Simulation summary

crystal; space group; case; functional; remark; result
PdBaO₃(101̄0); P6₃mc, No. 186; 19.6 Å slab; HSE06; -; "mean NN distance 2.134 Å; slab thickness d between the centres of the outermost atoms 17.93 Å; separation of the closest pair of atoms 1.981 Å"
kagome-staircase nickel orthovanadate; -; Zr(V), substitution level 1/4; r2SCAN; -; "net μ_spin per cell 11 Bohr magnetons; largest atomic spin magnetic moment 1.631 Bohr magnetons"
Pd3NiZn2; Cmmm; (010) surface, 6.3 Å film; r2SCAN; doubtful; surface energy γ 1.50 J/m^2
Ni₇W₆(101̄1); R3̄m, No. 166; 12.1 Å slab; r2SCAN; -; density of electronic states g(E) within roughly 0.2 eV on either side of the Fermi level 1.089 states/eV per atom
AlZn₂AgLa₄(101̄0); R3̄m, No. 166; 7.6 Å slab; HSE06; -; work function 2.93 eV
Al₂Se₂S; P1, No. 1; -; HSE06; -; electron band mass 0.38 m_0
In₃AuMg₁₂; P4/mmm, No. 123; V(In)⁰ (site 2 of 2), calculated in a cell of 32 atoms; r2SCAN+SOC; -; density of electronic states g(E) within roughly 0.4 eV on either side of the Fermi level 0.393 states/eV per atom
Ga₅NAs₄; Imm2, No. 44; V(As)⁰ (site 1 of 2), vs. pure elements, 30 atoms/cell; HSE06; doubtful: it includes the strain energy of another functional's geometry; defect formation energy 3.02 eV
GaZnMn₂(110); Fm3̄m, No. 225; 8.3 Å slab; HSE06; -; work function 4.18 eV
CoHfAs; Pnma, No. 62; Hᵢ⁰, calculated in a cell of 24 atoms; PBEsol; -; density of electronic states g(E) within roughly 0.4 eV on either side of the Fermi level 0.477 states/eV per atom
Sn₃Cu₂Au; P3̄m1, No. 164; -; HSE12s; -; density of electronic states g(E) within roughly 0.4 eV on either side of the Fermi level 0.273 states/eV per atom
Sn₂NiLa₆(111); Fm3̄m, No. 225; 5.9 Å slab; SG4; doubtful: it includes the strain energy of another functional's geometry; surface energy γ 0.73 J/m^2
inverse perovskite Ba₃GeO(100); Pnma, No. 62; 15.1 Å slab; PBEsol; -; surface energy γ 0.45 J/m^2
ZnHf₄C₂Sb; P6̄m2, No. 187; V(Hf)⁰ (site 1 of 2), vs. pure elements, 32 atoms/cell; SG4; doubtful: it includes the strain energy of another functional's geometry; defect formation energy 4.17 eV
UGeTe(100); I4/mmm, No. 139; 8.1 Å slab; PBEsol; -; surface energy γ 1.24 J/m^2
double perovskite CoSr₂TeO₆; -; Cr(Co), substitution level 1/4; r2SCAN; doubtful: the run may have ended in a false, metastable or unconverged electronic or spin state; ΔE_sub -1.34 eV
Cd₂Nb₂O₇ (cadmium niobate); C2/m, No. 12; -; r2SCAN; -; median optical transition energy 7.848 eV
NiRu₂Sc₃(110); P4/mmm, No. 123; 9.0 Å slab; HSE06; -; density of electronic states g(E) within roughly 0.2 eV on either side of the Fermi level 0.501 states/eV per atom
La5Tl3; C2/c; neutral Tl interstitial, 32-atom cell; HSE06; -; density of electronic states g(E) within roughly 0.4 eV on either side of the Fermi level 0.683 states/eV per atom
orthorhombic copper metagermanate; Pmma, No. 51; Te(Cu), substitution level 1/8; r2SCAN+D3(BJ)-ATM; not the ground state; "net μ_spin per cell 7 Bohr magnetons; largest atomic spin magnetic moment 0.729 Bohr magnetons"
ZnBi2O4; C2/m; (010) surface, 5.1 Å film; HSE06; -; "mean NN distance 1.982 Å; slab thickness d between the centres of the outermost atoms 3.239 Å; separation of the closest pair of atoms 1.774 Å"
ZnMo₃; Pm3̄n, No. 223; -; PBEsol; -; density of electronic states g(E) within roughly 0.4 eV on either side of the Fermi level 0.705 states/eV per atom
IrPd3Al4; R3; In substituting for Al (next to 6 Al, 2 Ir and 5 Pd), 1 in 16; PBEsol; -; density of electronic states g(E) within roughly 0.4 eV on either side of the Fermi level 0.385 states/eV per atom
In₂SrBa₂As₄; P1̄, No. 2; Sb(As) (3-fold site), substitution level 1/16; r2SCAN+SOC; doubtful: it includes the strain energy of another functional's geometry; ΔE_sub 0.34 eV